TiNbPd in #129 by r2SCAN meta-GGA => CIELAB lightness 82, CIELAB a* (+ red, − green) -2, CIE 1976 b* coordinate 4, chroma C* 4
Y5Ru4Zn in #123 by r2SCAN meta-GGA => CIELAB lightness 73, CIELAB a* (+ red, − green) 1, CIE 1976 b* coordinate 9, chroma C* 9
V2MnRu5 in #139 by r2SCAN meta-GGA => CIELAB lightness 86, CIELAB a* (+ red, − green) 0.00, CIE 1976 b* coordinate 0.00, chroma C* 0.00
YZrGa6 in #123 by r2SCAN meta-GGA => CIELAB lightness 84, CIELAB a* (+ red, − green) 1, CIE 1976 b* coordinate -3, chroma C* 3
La2ScPt4Ga3 in #115 by r2SCAN meta-GGA => CIELAB lightness 74, CIELAB a* (+ red, − green) 0.00, CIE 1976 b* coordinate 4, chroma C* 4
Y3GeSe2 in #71 by r2SCAN meta-GGA => CIELAB lightness 63, CIELAB a* (+ red, − green) 0.00, CIE 1976 b* coordinate 0.00, chroma C* 0.00
Sc4InSiC2 in #187 by r2SCAN meta-GGA => CIELAB lightness 77, CIELAB a* (+ red, − green) 0.00, CIE 1976 b* coordinate 12, chroma C* 12
Ca2Ni3PdAs4 in #115 by r2SCAN meta-GGA => CIELAB lightness 76, CIELAB a* (+ red, − green) 5, CIE 1976 b* coordinate 20, chroma C* 21
Gd4C2Br3 in Pnma by r2SCAN meta-GGA => CIELAB lightness 55, CIELAB a* (+ red, − green) 2, CIE 1976 b* coordinate -1, chroma C* 3
Sc3Pd2Al4 in C2/m by r2SCAN meta-GGA => CIELAB lightness 77, CIELAB a* (+ red, − green) 2, CIE 1976 b* coordinate 10, chroma C* 10
Sc3InB4 in #47 by r2SCAN meta-GGA => CIELAB lightness 72, CIELAB a* (+ red, − green) -2, CIE 1976 b* coordinate 1, chroma C* 2
VNiRuGa in #216 by r2SCAN meta-GGA => CIELAB lightness 77, CIELAB a* (+ red, − green) 1, CIE 1976 b* coordinate -4, chroma C* 4
IrPtB in #11 by r2SCAN meta-GGA => CIELAB lightness 82, CIELAB a* (+ red, − green) 2, CIE 1976 b* coordinate 10, chroma C* 10
CaCr2As2 in #139 by r2SCAN meta-GGA => CIELAB lightness 65, CIELAB a* (+ red, − green) 4, CIE 1976 b* coordinate -4, chroma C* 5
Ni2BiS in #51 by r2SCAN+rVV10 => CIELAB lightness 73, CIELAB a* (+ red, − green) -3, CIE 1976 b* coordinate 6, chroma C* 7
Ba2Ni5Zn12 in #166 by r2SCAN meta-GGA => CIELAB lightness 78, CIELAB a* (+ red, − green) 1, CIE 1976 b* coordinate 1, chroma C* 1
Sc2Rh4Pd2B in #139 by r2SCAN meta-GGA => CIELAB lightness 80, CIELAB a* (+ red, − green) -2, CIE 1976 b* coordinate 0.00, chroma C* 2
LaRu2SiAs in #107 by r2SCAN meta-GGA => CIELAB lightness 72, CIELAB a* (+ red, − green) -1, CIE 1976 b* coordinate 2, chroma C* 3
Au6Zn2In in #12 by r2SCAN meta-GGA => CIELAB lightness 93, CIELAB a* (+ red, − green) -1, CIE 1976 b* coordinate 7, chroma C* 7
La2Pt4Zn3Sn in #115 by r2SCAN meta-GGA => CIELAB lightness 77, CIELAB a* (+ red, − green) 1, CIE 1976 b* coordinate 4, chroma C* 5
NbNi3Si2 in C2/m by r2SCAN meta-GGA => CIELAB lightness 76, CIELAB a* (+ red, − green) 0.00, CIE 1976 b* coordinate 1, chroma C* 1
Ba3Nb2O5S2 in #139 by r2SCAN meta-GGA => CIELAB lightness 34, CIELAB a* (+ red, − green) -5, CIE 1976 b* coordinate -16, chroma C* 17
BaIr2P2 in I4/mmm by r2SCAN meta-GGA => CIELAB lightness 67, CIELAB a* (+ red, − green) 1, CIE 1976 b* coordinate 5, chroma C* 5
Ca7Bi3N2 in #139 by r2SCAN+rVV10 => CIELAB lightness 56, CIELAB a* (+ red, − green) -1, CIE 1976 b* coordinate -11, chroma C* 11
CaAgAu2Zn4 in #166 by r2SCAN meta-GGA => CIELAB lightness 90, CIELAB a* (+ red, − green) -2, CIE 1976 b* coordinate 10, chroma C* 10
Y3Cu4Au2 in C2/m by r2SCAN meta-GGA => CIELAB lightness 86, CIELAB a* (+ red, − green) 0.00, CIE 1976 b* coordinate 27, chroma C* 27
Sc6GeP2S3 in C2/m by r2SCAN meta-GGA => CIELAB lightness 66, CIELAB a* (+ red, − green) 0.00, CIE 1976 b* coordinate 2, chroma C* 2
LaYCo2Sn2C in #8 by r2SCAN meta-GGA => CIELAB lightness 73, CIELAB a* (+ red, − green) 1, CIE 1976 b* coordinate 2, chroma C* 2
ErMn2Si2 in #139 by r2SCAN meta-GGA => CIELAB lightness 74, CIELAB a* (+ red, − green) 3, CIE 1976 b* coordinate 0.00, chroma C* 3
Ti2Ni9Sn in #123 by r2SCAN meta-GGA => CIELAB lightness 84, CIELAB a* (+ red, − green) 1, CIE 1976 b* coordinate 1, chroma C* 2
C14 MgCo2 in #194 by r2SCAN meta-GGA => CIELAB lightness 83, CIELAB a* (+ red, − green) 0.00, CIE 1976 b* coordinate -2, chroma C* 2
La5YIn6 in #71 by r2SCAN meta-GGA => CIELAB lightness 82, CIELAB a* (+ red, − green) -3, CIE 1976 b* coordinate 1, chroma C* 3